formula & symmetry & case & theory & result \\
\hline
Au$_{7}$Cu & Fmmm & - & PBEsol & volume per atom 16.4 A^3/atom \\
La12NiAuIn4 & P-62m & - & PBEsol & volume per atom 29.8 A^3/atom \\
O$_{4}$TaTi & I$\bar{4}$m2 & +1.6% biaxial strain in the (001) plane & r2SCAN & volume per atom 12.7 A^3/atom \\
CoHfIrSc & F$\bar{4}$3m & -1% biaxial strain in the (110) plane & LDA & magnetization M 0.06 μB per atom \\
Al$_{2}$LuO$_{6}$Y & P$\bar{3}$m1 & +1% uniaxial strain along [1-100] & PBEsol & electron band mass 0.38 m_e \\
La$_{8}$P$_{4}$SSe$_{2}$ & C2/m & - & HSE06 & calculated energy band gap 0.00 eV \\
GaHfNbTi & P4mm & - & PBEsol & formation enthalpy -0.28 eV atom⁻¹ \\
BaLaNiBiO6 & Cm & - & PBEsol & volume per atom 13.5 A^3/atom \\
GeO$_{4}$Ti & I$\bar{4}$ & on the lattice of SiGeO4 & GW (G₀W₀@HSE06) & lowest photon energy hν with α ≥ 10 μm⁻¹ 8.300 eV; reflectance at 589 nm 6.153 %; refractive index at 589 nm 1.660; optical constant k at λ = 589 nm 0.000; refractive index at 193 nm 1.867; optical constant k at λ = 193 nm 0.000 \\
Rh5Al3 & Cmmm & +1% biaxial strain in the (010) plane & BLYP & calculated energy band gap 0.00 eV \\
BeCa$_{3}$Ge$_{6}$ & Pm & - & HSE06 & near-Fermi-level density of states (DOS, window half-width ≈ 0.2 eV) 0.219 states/eV per atom \\
Mg$_{2}$Pb$_{3}$S$_{3}$Se$_{2}$ & Imm2 & - & HSE06 & calculated lowest direct band-gap energy E$_{dir}$ 1.275 eV \\
Cd4ZnSe5 & I-4 & - & HSE06 & electron band mass 0.11 m_e \\
BeCu2GeO4 & I-4 & - & PBEsol & near-Fermi-level density of states (DOS, window half-width ≈ 0.2 eV) 0.539 states/eV per atom \\
Al$_{2}$NP & Pmn2$_{1}$ & - & SOGGA11 & Debye temperature from elastic constants 549.5 K \\
Ag$_{2}$CuSn$_{2}$ & I4/mmm & - & HISS & calculated energy band gap 0.00 eV \\